At the B2GP-PLYP-D3(BJ)//ωB97X-D3(BJ) level, the gas-phase ion-pair formation e⁻ + ReO3(OMe) → ReO3⁻ + OCH3⁺ (rearranged) + e⁻ (remark: not checked against measurements) shows an Eth (thermochemical, 0 K) of 8.18 eV. According to B2GP-PLYP-D3(BJ)//ωB97X-D3(BJ), the gas-phase dissociative ionization e⁻ + Cu(NEtMe) → Cu + NEtMe⁺ (rearranged) + 2 e⁻ (remark: not checked against measurements) has an Eth (thermochemical, 0 K) of 7.13 eV. At the DFT-HSE06 level, a Ni_i center in 4H-carborundum (4H polytype, charge +1, spin 1/2, about Cs symmetry, nucleus: Si with 4 C at 1.85 to 2.06 Å and 1 Ni at 2.22 Å, 2.22 Å from the atom with the most spin, mean of 2 alike) (remark: the isotropic part lacks core polarization) shows a ²⁹Si isotropic hyperfine coupling constant of 15.2 MHz and an anisotropic ²⁹Si hyperfine constant b (A∥ = a + 2b) of -1.49 MHz. According to DFT-r2SCAN, an O atom (bonded to 1 In, 1 Ga and 1 Zn; 2.77 Å from the defect) at an O vacancy holding one H (charge +1; as H on metal; the missing O was bonded to 2 In and 1 Zn; nearest metals Zn at 1.8 Å, In at 2.1 Å, In at 2.1 Å, Ga at 3.3 Å and Zn at 3.5 Å) in InGaZnO4 (amorphous, quench rate = 3 K/ps) (remark: not checked against measurements; a learned potential made the glass; without the cell's charged background, about 0.2 eV higher per unit of positive charge; with the core hole its sign may differ) has an O 1s binding energy shift without final-state effects, relative to the O average in the defect-free film of -0.38 eV and a defect-induced initial-state shift in the O 1s binding energy of the same atom of 0.15 eV. At the LAK on r2SCAN geometries level, a Ga atom (bonded to 4 O; 3.93 Å from the defect) at an O vacancy (charge 0; the missing O was bonded to 2 Ga; nearest metals Ga at 1.3 Å, Ga at 1.6 Å, Ga at 3.0 Å, Ga at 3.5 Å and Ga at 3.7 Å) in am-Ga2O3 (remark: such values missed their lab check; a learned potential made the glass; includes a lasting rearrangement of the glass) shows a ⁷¹Ga quadrupolar coupling constant C_Q of -19.3 MHz. According to scalar-relativistic PBE0, a pair of neutral He and Te atoms in vacuum (most stable electronic state found, E = 0 for the dissociated atoms) (remark: not checked against measurements) has a potential energy of interaction with the atoms 2.4 Å apart of 0.320 eV, a potential energy of interaction with the atoms 2.6 Å apart of 0.165 eV, a potential energy of interaction with the atoms 2.8 Å apart of 0.083 eV and a potential energy of interaction with the atoms 3 Å apart of 0.039 eV. According to rev-vdW-DF2, SiH2N(CH3)2 adsorbed on Si-terminated TiSi(210) (axes b < c < a) has a shortest interfacial N–Ti bond, adsorbate N to surface Ti of 2.28 angstrom, a shortest silicon-silicon bond from adsorbate to surface of 2.32 angstrom, a shortest interfacial Si–Ti bond, adsorbate Si to surface Ti of 2.67 angstrom, a shortest interfacial H–Ti bond, adsorbate H to surface Ti of 1.98 angstrom, an adsorbate C–N bond length of 1.48 angstrom and an adsorbate N–Si bond length of 1.81 angstrom. According to rev-vdW-DF2 on r2SCAN+rVV10 geometries, one Ni atom on free-standing monolayer 1H-MoS2 with Nb in place of one Mo (remark: the same calculation in r2SCAN+rVV10 missed its lab check) has an E_ads at the most favorable site, referenced to the isolated atom, positive for binding of 3.76 eV and a ΔE_min (ref. adatom on pristine sheet) of -0.34 eV. According to PBEsol + dilute-defect thermodynamics with r2SCAN vibrations, an Al_i center in Al-Lu compound Al3Lu [No. 221] (most stable open-site configuration found, dumbbells excluded) (remark: not checked against measurements) has a lg cd at thermal equilibrium, 400 °C, stoichiometric material, cd per lattice site of -13.4, a log₁₀ of the thermal-equilibrium defect concentration per lattice site at 400 °C for an 0.2 at.% Al excess of -11.3 and a log₁₀ of the thermal-equilibrium defect concentration per lattice site at 400 °C for an 0.2 at.% Lu excess of -16.1. According to DFT-r2SCAN, La on Ga's site in zinc-blende GaP [F-43m] (neutral) (remark: rough, as an atom is too loosely held to be harmonic) has an isotropic on-site force constant of La of 9.7 eV/Å². According to RPBE on rescaled rev-vdW-DF2 geometries, a single W_Si defect 5.1 Å beneath the Si-terminated PtSi(011) surface (crystal axes b, a, c in order of increasing length) (remark: the same calculation in rev-vdW-DF2 missed its lab check on pure metals) has a substitutional formation energy E_form (W supplied by solid tungsten, Si removed to solid silicon) of 3.47 eV. At the ωB97M(2)//PBE0-D3(BJ) level, the gas-phase reaction Al(N(CH3)2)2(CH3O) → Al(N(CH3)2)2 + CH3O (remark: not checked against measurements) shows a 298 K enthalpy of reaction of 477.1 kJ/mol. According to B2GP-PLYP-D3(BJ)//ωB97X-D3(BJ), the gas-phase dissociation n-C3F7OCF=CF2 → n-C3F7 + CF2CFO (parent molecule: perfluoro(propyl vinyl ether)) (remark: not checked against measurements) has a bond dissociation energy (BDE) at 0 K of 2.04 eV. At the PBE0-D3(BJ)//ωB97X-D3(BJ) level, the gas-phase ion-pair formation e⁻ + InH2Cl → InHCl⁺ + H⁻ + e⁻ (remark: not checked against measurements) shows an Eth (thermochemical, 0 K) of 9.61 eV. According to harmonic transition-state theory on optB88-vdW//rev-vdW-DF2, the dissociation of adsorbed Si3H8 into adsorbed SiH3SiH2SiH2 and H on Mo/Si-terminated tetragonal MoSi2(110) (remark: the same calculation in rev-vdW-DF2 missed its lab check on barriers; an adsorbate has partly split; it probably has a faster way to split) has a decadic logarithm of the forward rate coefficient in s⁻¹ at 200 °C of 4.8, a decadic logarithm of the forward rate coefficient in s⁻¹ at 300 °C of 6.3 and a decadic logarithm of the forward rate coefficient in s⁻¹ at 400 °C of 7.4. According to HSE06-D3(BJ)//r2SCAN+rVV10, the reaction SiH2* → SiH* + H* (decomposition of an adsorbed fragment; the group's H moves to a surface Ge atom that is two bonds from its site) bridging the two atoms of one dimer (Ge and Sn) on otherwise clean Ge(001)-2×1 (2.56 nm² cell) (remark: not checked against measurements; the surface rearranged as it relaxed) has an energy of reaction of 0.53 eV. According to DFT-r2SCAN, a Zn atom (neighbours O at 1.87, 1.90, 1.96 and 2.28 Å; nearest metal Zn at 3.01 Å; 2.19 Å from the defect) at an O vacancy (charge +2; the missing O was bonded to 1 In, 1 Ga and 1 Zn; nearest metals Zn at 2.2 Å, In at 2.2 Å, Ga at 2.3 Å, Zn at 3.3 Å and In at 3.4 Å) in amorphous oxide with a metal composition of In:Ga:Zn = 4:2:3 (remark: not checked against measurements; a learned potential made the glass; without the cell's charged background, about 0.2 eV higher per unit of positive charge; with the core hole its sign may differ) has a Zn 1s binding energy shift without final-state effects, relative to the Zn average in the defect-free film of 0.33 eV and a defect-induced initial-state shift in the Zn 1s binding energy of the same atom of 0.72 eV. At the r2SCAN on HSE06 geometries level, Al on Ga's site next to interstitial N in wurtzite GaN [P63mc] (charge +1, spin 1, about Cs symmetry, nucleus: Ga with 4 N at 1.96 Å, 2.92 Å from the atom with the most spin) (remark: the isotropic part lacks core polarization; in a test radical the isotropic part was over 25% off the all-electron value) shows a gallium-69 contact hyperfine constant of -7.97 MHz and a ⁶⁹Ga anisotropic hyperfine parameter b (A∥ = a + 2b) of 0.62 MHz. At the TASK level, a near-interface O vacancy with added NH, for a-Al2O3 on a-InGaZnO4 (1.5 angstroms inside the InGaZnO4 (amorphous) from interface 1) (remark: one site in one model; a metastable level in HSE06; the passivant doesn't stay bonded at the defect; includes a wider rearrangement of the stack; the same calculation in HSE06 missed its lab check) shows a +4/+3 CTL referenced to the VBM of amorphous InGaZnO4 of 1.05 eV. According to DFT-r2SCAN, hydrogen at the coincidence-lattice interface between the (111) face of Cu and the (0001) face of Ru (most favourable solute site, one atom per 0.72 nm² of interface, 13:12 surface-cell matching, twisted by 16.1°, Ru lattice strained -2.7% and -2.7%) (remark: an idealized interface, with no sites tried inside the Ru) has a minimum H-Ru distance from the solute of 1.90 angstrom, a minimum H-Cu distance from the solute of 1.99 angstrom, a Bader charge of the hydrogen solute of -0.25 e and a Voronoi polyhedral volume of the H solute atom of 7.8 Å3. At the a collision-limit estimate on CCSD(T)//PBE0-D3(BJ) level, the gas-phase reaction MoF4Cl → MoF4 + Cl (remark: not checked against measurements) shows an upper-bound log10 k(p→∞) at 200 °C, with k in s⁻¹ of -10.9, an upper-bound log10 k(p→∞) at 300 °C, with k in s⁻¹ of -6.1 and an upper-bound log10 k(p→∞) at 400 °C, with k in s⁻¹ of -2.7. According to transition-state theory on r2SCAN+rVV10, the reaction [C5HF6O2]* + HfCl4 → Cl* + [C5HF6O2]HfCl3* at a full inhibitor layer of hexafluoroacetylacetone (enol) (bound by Hhfac → C5HO2F6* + ½ H2; 2.5 per nm²) on clean Ru(0001) surface (1.57 nm² supercell, gas pressure 10 Pa) (remark: not checked against measurements; from a constrained structure, not a true saddle; the product can fall back, so it assumes a further step that takes 1 s; the top may be a constrained point on the way into the layer; with estimated vibrations) has a lg(r_net / s⁻¹) per site, competing pathways excluded, T = 150 °C of -7.8, a lg(r_net / s⁻¹) per site, competing pathways excluded, T = 250 °C of -8.8 and a lg(r_net / s⁻¹) per site, competing pathways excluded, T = 350 °C of -9.5. At the DFT-HSE06 level, an O vacancy holding one H (charge 0; as H on metal; the missing O was bonded to 4 In; nearest metals In at 2.1 Å, In at 2.1 Å, In at 2.6 Å, In at 2.6 Å and In at 2.9 Å) in amorphous In-Ga-Zn oxide (In:Ga:Zn = 3:1:1) (remark: not checked against measurements; a learned potential made the glass; it may ionize in a larger cell) shows a relative energy referenced to the average of the two adjacent charge states (if positive, not stable at any Fermi level) of 0.88 eV. At the PBE0-D3(BJ) level, gaseous W(CO)5(thf) (thf: tetrahydrofuran) shows a dipole moment of the molecule, μ of 7.73 D, an energy of the highest-lying occupied molecular orbital of -6.05 eV, a calculated HOMO–LUMO gap of 4.10 eV, a ZPVE of 422.2 kJ/mol, a S° at T = 298 K of 577 J/(mol K) and a harmonic frequency of the strongest IR band of 2043 1/cm.